First-principles data

| Formula | Space group | System | observed | Functional | Remark | Result |
|---|---|---|---|---|---|---|
| rhombohedral Ga7AsSb6 | R3m | - | - | MACE-MPA-0 (machine-learned potential) | - | ΔEf -0.17 eV per atom |
| SnSiC2 | P3m1 | (11-20) surface, 5.0 Å film | - | PBE | - | calculated band-gap energy 0.00 eV |
| wurtzite GaN | P6_3mc | zinc at the gallium position, dopant: Zn, 12.5% | - | PBE | - | cell parameter a 3.219 angstrom; c-axis length 5.272 angstrom; average distance from the dopant site to its 4 nearest neighbors 2.021 angstrom; volumetric strain based on volume per atom 0.589 % |
| orthorhombic HfZr2TiO8(010) surface | Cmmm | d_slab = 6.8 Å | - | r²SCAN | - | valence band maximum below the vacuum level 7.65 eV |
| Pt2Ni3Cu | P2/m | - | - | PBEsol | - | N(E) within ~0.2 eV of EF 1.623 states/eV per atom |
| InGa2Al2P5 | Imm2 | (100) surface, 7.8 Å film | - | PET-OMAD-S (machine-learned potential) | - | surface energy σ 0.88 J m-2 |
| cubic Ba2TaSnO6 | Fm-3m | - | - | SevenNet-0 (machine-learned potential) | doubtful: the cell and its end members may not have kept one structure | mixing enthalpy with respect to Pm-3m BaSnO3 and Pm-3m BaTaO3 -27.48 meV/atom |
| tetragonal Pt2Si(100) surface | I4/mmm | d_slab = 3.9 Å | - | PBE | - | calculated band-gap energy 0.00 eV |
| rhombohedral Zr2N2ClBr | R3m | nanosheet, 1 monolayer | - | PET-OMat-S+D3(BJ) (machine-learned potential) | - | ΔEf -1.94 eV per atom |
| 6H-ZnS | P63mc | (10-10) surface, 10.9 Å film | ZnS (phase not stated): ionisation energy = 7.5 eV (photothreshold) | LDA | - | valence band maximum below the vacuum level 5.07 eV |
| trigonal CoCuSn2(11-20) surface | P-3m1 | d_slab = 4.0 Å | - | LDA | - | work function 4.69 eV |
| orthorhombic Sc3S2N | Immm | - | - | PBE | - | ΔEf -1.81 eV per atom |
| monoclinic Sn2GeS2Se4 | Cm | nanosheet, 2 layers thick | - | HSE06@PBE | doubtful | valence band maximum below the vacuum level 6.10 eV |
| orthorhombic NiCu2(100) surface | Immm | d_slab = 5.0 Å | - | r²SCAN | - | work function 4.51 eV |
| orthorhombic Li4Ag4SO3 | Imm2 | - | - | PBE | - | V/N 15.8 Å^3/atom |
| hexagonal ZrMoN2(11-20) surface | P-6m2 | d_slab = 8.9 Å | - | LDA | doubtful: it includes the strain energy of another functional's geometry | surface energy σ 2.06 J m-2 |